DFT results

crystal, symmetry, case, method, remark, result
Y3InPN3, "P4/mmm, tetragonal", -, DFT (r2SCAN), -, cell volume per atom 16.5 Å³/atom
TaMoS3Se, "P3m1, trigonal", "neutral vacant Mo site, 24-atom cell", PBE+D3(BJ), -, density of states N(E) averaged over approximately EF ± 0.4 eV 0.533 states/eV per atom
α-copper metavanadate, -, "(100)-oriented surface, 10.0 Å film", r2SCAN+D3(BJ), doubtful, magnetic moment per atom 0.11 Bohr magnetons per atom
beta-gallium(II) sulfide, "P6_3/mmc, hexagonal", "isolated sheet, 3 layers", r2SCAN+D3(BJ), -, EA 3.87 eV